compound, symmetry, method, mean atomic volume [Å³/atom]
TaTi2W3C3, P3m1, DFT-r2SCAN, 12.7